Simulation summary

InGaZnO$_4$ (amorphous, low density, 5.24 g/cm³), O atom (bonded to 1 In, 1 Ga and 1 Zn at 1.81 to 2.04 Å), no defects, quench #5 / LAK on r2SCAN geometries (remark: such values missed their lab check; a learned potential made the glass) / C_Q(¹⁷O) 4.94 MHz